The (11-20) surface of NaSnN (space group P63mc) (10.0 Å film) was studied in DFT (PBEsol), where its mean distance to the nearest neighbour equals 2.192 Å, its distance between the film's outermost nuclei equals 9.444 Å and its shortest distance between two atoms equals 2.008 Å.

A 2D slab of PbSn2O3 (space group #59) (number of layers: 2) was studied in rev-vdW-DF2, where its mean distance to the nearest neighbour equals 2.221 Å, its height between the outermost atoms equals 7.609 Å and its mean spacing of the layers equals 5.014 Å.